Computed values

AgCrO2 (C2/m), -2% biaxial strain in the (100) plane
functional: DFT (PBEsol)
a-axis lattice constant: 5.035 Å
unit-cell parameter b: 2.906 Å
c: 6.304 Å
D_calc: 7.048 g/cm³
avg. NN distance rNN: 1.988 Å
shortest Ag–X distance (X in the first shell): 2.080 Å
observed: unstrained AgCrO2 (delafossite type, R-3m): density 6.63 g/cm³

AlN (P63/mmc)
functional: DFT-LDA
remark: doubtful: it relaxed to a cell whose proportions differ from the given one's by over 8%
min. optical phonon freq. at Γ (imag. as negative): -58.40 cm⁻¹

Sr2TiSnO6 (I4/m, no. 87), under an applied pressure of 8 GPa
functional: DFT-LDA
volume: 11.8 Å^3/atom

Li2SnF6 (P-31m), +1% uniaxial strain along [11-20], other dimensions held
functional: DFT (PBE)
ε(0): 8.2

SnGe4SeTe4 (R3m, no. 160), +2.4% equibiaxial strain in (0001)
functional: rVV10
remark: doubtful
reciprocal of the direction-averaged inverse hole effective mass: 0.203 m_0

SrZn2P2 (P-3m1, no. 164), [11-20], [0001] shear strain component = +1.5%
functional: DFT (PBEsol)
remark: doubtful
effective mass of electrons: 0.32 m_0

Ta6AlSiC4 (P-6m2)
functional: DFT (PBE)
volume: 13.2 Å^3/atom

MnFePtNi9 (P4mm, no. 99), -1.6% equibiaxial strain in (110)
functional: DFT (PBE)
magnetic moment: 0.98 μB/atom

Al3P2As (P3m1, no. 156)
functional: PET-OMAD-S (machine-learned potential)
min. optical phonon freq. at Γ (imag. as negative): 70.84 cm⁻¹

Ta2O5 (Pmm2), +3% biaxial strain in the (100) plane, other dimensions held
functional: DFT (PBE)
avg. NN distance rNN: 1.945 Å
shortest O–X distance (X in the first shell): 1.905 Å
largest O–ligand distance in the first coordination shell: 2.430 Å

zincblende InP (F-43m, no. 216), +2.4% biaxial strain parallel to (001), zero out-of-plane strain
functional: r2SCAN meta-GGA
calculated band gap: 0.74 eV
observed: unstrained InP (zinc blende, F-43m): band gap 1.34 eV (300 K)

CoFe (R-3m)
functional: r2SCAN+rVV10
remark: doubtful: it includes the strain energy of another functional's geometry
E_form: 0.01 eV atom⁻¹

ordered SnS1.25Se0.75 (Cm, no. 8)
functional: DFT (PBEsol)
effective mass of electrons: 0.34 m_0

MnTe (Cmcm, no. 63)
functional: DFT (PBEsol)
density of electronic states g(E) within roughly 0.4 eV on either side of the Fermi level: 0.704 states/eV per atom
maximum spin magnetic moment on a single atom: 3.404 μ_B
observed: MnTe (NiAs type, P63/mmc): ordered moment 5 μB (for Mn)

Pb3Zr2SnO9 (Cm, no. 8)
functional: r2SCAN meta-GGA
E_form: -2.39 eV atom⁻¹

CoAg2Cu5 (P3m1, no. 156), uniaxial [1-100] strain of -2.25%, laterally clamped
functional: PET-OMat-S (machine-learned potential)
strain energy: 4.279 meV atom⁻¹
σ (uniaxial, tension positive): -4.708 GPa